Calculated properties

| compound | method | remark | thermochemical threshold at 0 K [eV] |
|---|---|---|---|
| the gas-phase ion-pair formation e⁻ + WF4(OH) → WF4⁺ + OH⁻ + e⁻ | r2SCAN-D4//ωB97X-D3(BJ) | not checked against measurements | 11.21 |